First-principles data

| Compound | Symmetry | Case | measured | Method | Remark | Result |
|---|---|---|---|---|---|---|
| Al₂O₃ | P2₁/c | (010) surface plane, 18.0 Å slab | - | GGA-PBEsol | - | valence band maximum below the vacuum level 7.3 eV |
| CaYAuGe | F4̄3m | - | - | PET-OMAD-S (machine-learned potential) | - | bulk modulus B 68 GPa |
| YAgSTe | P2₁ | - | - | r2SCAN+rVV10 | - | hole effective mass (harmonic mean over directions) 0.478 m0 |
| Sc₄Ni₅Zn | P4/mmm | (110) surface plane, 6.6 Å slab | - | r²SCAN | - | work function Φ 3.8 eV |
| MgO | - | - | band gap 8.0 eV (rock-salt, approximate value) | HSEsol | - | theoretical widest gap in the density of states around EF 6.485 eV; theoretical highest occupied to lowest unoccupied eigenvalue gap 6.485 eV |
| LuPd₂Au₂ | C2/m | - | - | BEEF-vdW | - | D(E) averaged from about 0.4 eV below to about 0.4 eV above EF 0.446 states/eV per atom |
| Ag₂Al₂STe₃ | C2 | - | - | GGA-PBEsol | - | bulk modulus B 54 GPa |
| PtZn₇ | Fm3̄m | point defect Ni_Pt, on 1 of 4 sublattice sites | - | optB88-vdW | doubtful: it includes the strain energy of another functional's geometry | ΔE_sub 0.7 eV |
| FePd₆Zn₅ | C2/m | (100) surface plane, 6.5 Å slab | - | r²SCAN | - | D(E) averaged from about 0.2 eV below to about 0.2 eV above EF 0.419 states/eV per atom; spin polarisation of the electronic states near the Fermi level -25.85 %; maximum atom-resolved spin moment 3.393 μB |
| FeTa2O6 | C2/m | (010) surface, 5.6 Å film | - | r2SCAN+rVV10 | - | magnetic moment 0.4 μB/atom |
| BiGaO₃ | Pmc2₁ | (010) surface plane, 5.9 Å slab | - | HISS | - | electron affinity (EA) 3.3 eV |
| TaNb₁₂Sb₃ | Pmmm | - | - | r2SCAN+SOC | doubtful: the average over energy may be far from the value at the Fermi level itself, and can even change the other way | D(E) averaged from about 0.4 eV below to about 0.4 eV above EF 0.714 states/eV per atom |
| TiCrAl₄Ga₂ | P4/mmm | - | - | r²SCAN | - | D(E) averaged from about 0.4 eV below to about 0.4 eV above EF 0.341 states/eV per atom; spin polarisation of the electronic states near the Fermi level -15.68 %; maximum atom-resolved spin moment 2.619 μB |
| AgPS | Pnma | (100) surface plane, 5.9 Å slab | - | MS-B86bl | doubtful: it includes the strain energy of another functional's geometry | surface energy 0.1 J m-2 |
| Pd3InSn2 | C2/m | Ga substituting for In, 1 in 6 | - | GGA-PBEsol | - | D(E) averaged from about 0.4 eV below to about 0.4 eV above EF 0.434 states/eV per atom |
| AgPbI₃ | Cmc2₁ | nanosheet, 1 monolayer | - | r2SCAN+D3(BJ) | - | theoretical minimum vertical band gap 2.776 eV |
| TiO₂-II | Pbcn | point defect Re_Ti, on 1 of 8 sublattice sites | - | DFT-LDA | doubtful: it includes the strain energy of another functional's geometry | ΔE_sub 6.1 eV |
| ScZn₂ | P6/mmm | (112̄0) surface plane, 4.3 Å slab | - | r2SCAN+rVV10 | - | work function Φ 4.0 eV |
| ZrCuGe | Pnma | Sc substituting for Zr, 1 in 8 | - | vdW-DF2 | doubtful: it includes the strain energy of another functional's geometry | ΔE_sub -0.3 eV |
| ScGa₂CrO₆ | R3 | - | - | AK13 | - | maximum atom-resolved spin moment 2.942 μB |
| Ag8As | I4/mmm | Zn substituting for Ag (next to 11 Ag and 1 As), 1 in 24 | - | r²SCAN | - | lattice parameter a 8.718 Å; cell parameter along the c axis 4.110 Å; ⟨dNN⟩ (dopant site, 12-fold coordination) 2.877 Å; relative change in mean atomic volume -0.652 % |
| YNi₆Ge₆ | P6/mmm | (101̄1) surface plane, 11.5 Å slab | - | r2SCAN+rVV10 | - | work function Φ 4.8 eV |
| SrCa₃Pd₄ | P4/mmm | - | - | MACE-MPA-0 (machine-learned potential) | - | polycrystalline shear modulus in the Voigt-Reuss-Hill approximation 20.37 GPa; E_VRH 54.18 GPa; c11 82.09 GPa; c12 35.19 GPa; c13 41.86 GPa; c33 75.88 GPa |
| TiMnSb | Pnma | - | - | GGA-PBEsol | - | D(E) averaged from about 0.4 eV below to about 0.4 eV above EF 0.666 states/eV per atom; spin polarisation of the electronic states near the Fermi level -23.15 %; polycrystalline shear modulus in the Voigt-Reuss-Hill approximation 50.33 GPa; E_VRH 133.1 GPa; maximum atom-resolved spin moment 2.374 μB; Poisson's ratio (Voigt–Reuss–Hill average) 0.323 |